Calculated properties

[TASK] N vacancy with added O near the interface of Al2O3 on GaN(0001), Ga-face GaN(0001)/Al2O3, interface no. 1, 1.5 Å on the GaN side (remark: one site in one model; one charge is only metastable; the same calculation in HSE06 missed its lab check): transition level above valence band of GaN (+1/0) = 3.60 eV
[hybrid DFT (HSE06)] H interstitial near where pseudomorphic Al0.25Ga0.75N meets the (0001) face of GaN, 2.5 Å into the Al0.25Ga0.75N from interface 1, the Ga face, (0001), of GaN against Al0.25Ga0.75N, bonded to 1 N at charge +1, bonded to 3 Ga at charge -1 (remark: one site in one model; a metastable level; this method missed its lab check): transition level above valence band of GaN (0/-1) = 1.91 eV, transition level below conduction band of GaN (0/-1) = 1.30 eV, transition level above valence band of Al0.25Ga0.75N (0/-1) = 2.10 eV, transition level below conduction band of Al0.25Ga0.75N (0/-1) = 1.61 eV
[HISS] near-interface interstitial H atom in the SiO2-on-GaN(1-100) stack, 5.7 Å into the GaN from interface 1, bonded to 1 Ga + 1 N at charge +1, bonded to 3 Ga at charge -1 (remark: one site in one model; a metastable level in HSE06; the H stays a proton, with its electrons on the stack's own atoms; the same calculation in HSE06 missed its lab check): transition level above valence band of GaN (+1/0) = 3.87 eV, transition level above valence band of GaN (0/-1) = 2.56 eV
[HISS] an N dangling bond (backed by two Si) near the interface of Si3N4 on the polar faces of GaN, 3.4 Å into the amorphous Si3N4 from interface 2, the N face, (000-1), of GaN against Si3N4 (remark: one site in one model; the same calculation in HSE06 missed its lab check): transition level above valence band of GaN (0/-1) = 2.09 eV
[TASK] three-Ga-backed N dangling-bond trap near the HfO2-on-GaN(0001) interface, N-face GaN(000-1)/HfO2, interface no. 2, 1.3 Å on the GaN side (remark: one site in one model; a metastable level in HSE06; the defect moves or rebonds away from this site; the same calculation in HSE06 failed its lab check on Si and SiC): transition level above valence band of GaN (+1/0) = 0.85 eV